LAK on r²SCAN geometries predicts that a Zn atom (bonded to 4 O; 2.88 Å from the defect) at interstitial H (charge -1; as H on metal; nearest metals Zn at 1.7 Å, In at 2.1 Å, Zn at 2.9 Å, In at 2.9 Å and Ga at 3.3 Å) in reduced-density amorphous InGaZnO$_4$ (ρ = 4.75 g cm⁻³) (remark: such values missed their lab check; a learned potential made the glass; usually not the lowest form at this charge) has a quadrupole coupling C_Q of ⁶⁷Zn of 30.8 MHz.

HSE06 on r²SCAN geometries predicts that a Zn atom (bonded to 5 O; 2.85 Å from the defect) at interstitial H (charge +1; as a hydroxyl; nearest metals Ga at 2.4 Å, Ga at 2.5 Å, Zn at 2.8 Å, Zn at 2.9 Å and Zn at 3.3 Å) in amorphous Ga-Zn oxide (Ga:Zn = 2:1) (remark: such values missed their lab check; a learned potential made the glass; includes a lasting rearrangement of the glass) has a quadrupole coupling C_Q of ⁶⁷Zn of 18.4 MHz.

LAK on r²SCAN geometries gives a Zn atom (bonded to 5 O; to 4 O without the defect; 3.63 Å from the defect) at an O vacancy holding one H (charge -1; as H on metal; the missing O was bonded to 2 In and 2 Zn; nearest metals In at 1.6 Å, In at 1.9 Å, In at 2.5 Å, Zn at 2.5 Å and Zn at 2.8 Å) in amorphous In-Ga-Zn-O (In:Ga:Zn = 5:1:6) (remark: such values missed their lab check; a learned potential made the glass; it may ionize in a larger cell; metals trap two of the electrons, and in HSE06 such forms are almost never as stable as charge +1; includes a lasting rearrangement of the glass; the sign means little, as η is near 1) a quadrupole coupling C_Q of ⁶⁷Zn of -13.4 MHz.

r2SCAN meta-GGA predicts that a Zn atom (bonded to 5 O; 3.62 Å from the defect) at an O vacancy holding one H (charge -1; as H on metal; the missing O was bonded to 4 Zn; nearest metals Zn at 1.7 Å, Zn at 2.1 Å, Zn at 2.2 Å, Zn at 2.7 Å and Ga at 3.1 Å) in amorphous Ga-Zn oxide (Ga:Zn = 1:5) (remark: such values missed their lab check; a learned potential made the glass; it may ionize in a larger cell; metals trap two of the electrons, and in HSE06 such forms are almost never as stable as charge +1; the sign means little, as η is near 1) has a quadrupole coupling C_Q of ⁶⁷Zn of 20.9 MHz and a field-gradient asymmetry η of 0.91.

HSE06 on r²SCAN geometries gives a Zn atom (bonded to 4 O; 3.62 Å from the defect) at an O vacancy holding two H (charge 0; as two H on metals; the missing O was bonded to 3 In and 1 Zn; nearest metals In at 2.1 Å, Zn at 2.1 Å, In at 2.2 Å, In at 2.6 Å and Zn at 2.9 Å) in amorphous In-Zn oxide (In:Zn = 1:3) (remark: such values missed their lab check; a learned potential made the glass) a quadrupole coupling C_Q of ⁶⁷Zn of -18.9 MHz.

r2SCAN meta-GGA predicts that a Zn atom (bonded to 3 O; to 4 O without the defect; 1.55 Å from the defect) at an O vacancy (charge 0; the missing O was bonded to 1 Ga and 3 Zn; nearest metals Zn at 1.5 Å, Zn at 1.6 Å, Zn at 1.9 Å, Ga at 2.6 Å and Zn at 3.1 Å) in amorphous In-Ga-Zn-O (In:Ga:Zn = 1:3:6) (remark: such values missed their lab check; a learned potential made the glass; includes a lasting rearrangement of the glass) has a quadrupole coupling C_Q of ⁶⁷Zn of -16.1 MHz and a field-gradient asymmetry η of 0.64.

r2SCAN meta-GGA predicts that a Zn atom (neighbours O at 1.80, 1.87 and 2.01 Å; nearest metal In at 2.81 Å; 2.45 Å from the defect) at an O vacancy (charge +2; the missing O was bonded to 3 In and 1 Zn; nearest metals In at 2.1 Å, In at 2.2 Å, Zn at 2.4 Å, In at 2.8 Å and Zn at 3.5 Å) in amorphous In-Ga-Zn oxide (In:Ga:Zn = 1:1:2) (remark: such values missed their lab check; a learned potential made the glass; includes a lasting rearrangement of the glass) has a quadrupole coupling C_Q of ⁶⁷Zn of 49.6 MHz and a field-gradient asymmetry η of 0.76.

r²SCAN with semicore states gives a Zn atom (bonded to 5 O at 1.92 to 2.21 Å) in amorphous In-Ga-Zn-O (In:Ga:Zn = 3:1:2) (pristine, quenched model 1) (remark: such values missed their lab check; a learned potential made the glass) a quadrupole coupling C_Q of ⁶⁷Zn of 27.4 MHz.

r2SCAN meta-GGA gives a Zn atom (bonded to 4 O at 1.97 to 2.05 Å) in a-In-Zn-O (cation ratio In:Zn = 1:1) (pristine, quenched model 4) (remark: such values missed their lab check; a learned potential made the glass; the sign means little, as η is near 1) a quadrupole coupling C_Q of ⁶⁷Zn of 12.8 MHz and a field-gradient asymmetry η of 0.96.

r²SCAN with semicore states gives a Zn atom (bonded to 5 O at 1.93 to 2.35 Å) in amorphous In-Ga-Zn-O (In:Ga:Zn = 5:1:3) (pristine, quenched model 1) (remark: such values missed their lab check; a learned potential made the glass) a quadrupole coupling C_Q of ⁶⁷Zn of -28.2 MHz.

HSE06 on r²SCAN geometries gives a Zn atom (bonded to 4 O; 3.54 Å from the defect) at interstitial H (charge +1; as a hydroxyl; nearest metals Zn at 2.3 Å, Zn at 2.5 Å, Zn at 2.5 Å, In at 2.6 Å and Ga at 2.7 Å) in amorphous In-Ga-Zn-O (In:Ga:Zn = 1:1:4) (remark: such values missed their lab check; a learned potential made the glass) a quadrupole coupling C_Q of ⁶⁷Zn of -22.1 MHz.

LAK on r²SCAN geometries predicts that a Zn atom (bonded to 4 O; 2.65 Å from the defect) at interstitial H (charge -1; as a hydroxyl; nearest metals Ga at 2.4 Å, Zn at 2.6 Å, In at 2.7 Å, Ga at 2.8 Å and In at 2.9 Å) in amorphous In-Ga-Zn oxide (In:Ga:Zn = 3:2:1) (remark: such values missed their lab check; a learned potential made the glass; it may ionize in a larger cell; metals trap two of the electrons, and in HSE06 such forms are almost never as stable as charge +1) has a quadrupole coupling C_Q of ⁶⁷Zn of 18.2 MHz.

r2SCAN meta-GGA predicts that a Zn atom (bonded to 5 O at 1.97 to 2.31 Å) in amorphous In-Ga-Zn-O (In:Ga:Zn = 2:3:1) (pristine, quenched model 1) (remark: such values missed their lab check; a learned potential made the glass) has a quadrupole coupling C_Q of ⁶⁷Zn of -17.5 MHz and a field-gradient asymmetry η of 0.15.

r2SCAN meta-GGA predicts that a Zn atom (bonded to 4 O; 3.53 Å from the defect) at interstitial H (charge +1; as a hydroxyl; nearest metals In at 2.3 Å, Zn at 2.5 Å, In at 2.6 Å, Zn at 3.0 Å and In at 3.1 Å) in amorphous In-Ga-Zn oxide (In:Ga:Zn = 2:1:3) (remark: such values missed their lab check; a learned potential made the glass; the sign means little, as η is near 1) has a quadrupole coupling C_Q of ⁶⁷Zn of 9.1 MHz and a field-gradient asymmetry η of 0.90.

HSE06 on r²SCAN geometries predicts that a Zn atom (bonded to 4 O; 3.21 Å from the defect) at an O vacancy (charge 0; the missing O was bonded to 1 In and 2 Ga; nearest metals In at 1.5 Å, Ga at 1.7 Å, Ga at 2.8 Å, Zn at 3.2 Å and Zn at 3.3 Å) in amorphous In-Ga-Zn-O (In:Ga:Zn = 2:1:1) (remark: such values missed their lab check; a learned potential made the glass) has a quadrupole coupling C_Q of ⁶⁷Zn of 28.9 MHz.

LAK on r²SCAN geometries gives a Zn atom (bonded to 4 O; 3.91 Å from the defect) at interstitial H (charge +1; as a hydroxyl; nearest metals Zn at 2.4 Å, Zn at 2.6 Å, Zn at 2.6 Å, Zn at 2.6 Å and Zn at 2.7 Å) in amorphous In-Zn oxide (In:Zn = 1:2) (remark: such values missed their lab check; a learned potential made the glass; the structure isn't a minimum in HSE06) a quadrupole coupling C_Q of ⁶⁷Zn of -21.5 MHz.